HfZrMoAu in P4mm / PBEsol / ΔH_f -0.37 eV atom⁻¹
YNi₃Al₂ in Cmmm / PBEsol / ΔH_f -0.59 eV atom⁻¹
Mg2CdZn2Se5 in R3m / PET-OMat-S (machine-learned potential) / ΔH_f -0.89 eV atom⁻¹
ZrFe₅ in F4̄3m / HSE06 / ΔH_f -0.09 eV atom⁻¹